HSE06 on r2SCAN geometries gives an O atom (bonded to 1 In, 1 Ga and 1 Zn; to 1 In, 1 Ga and 2 Zn without the defect; 2.40 Å from the defect) at an O vacancy holding two H (charge 0; as two H on metals; the missing O was bonded to 1 In, 1 Ga and 1 Zn; nearest metals Ga at 1.9 Å, Zn at 2.3 Å, In at 2.5 Å, Ga at 2.8 Å and Ga at 3.1 Å) in amorphous InGaZnO4 (remark: such values missed their lab check; a learned potential made the glass; includes a lasting rearrangement of the glass) a C_Q (e²qQ/h) of ¹⁷O of 5.47 MHz.